First-principles data

compound, space group, theory, remark, electronic density of states near the Fermi level (within about 0.2 eV) [states/eV per atom], spin polarisation in the vicinity of the Fermi level [%]
Ga₅NiU, No. 123, LDA, not the ground state, 0.995, 28.69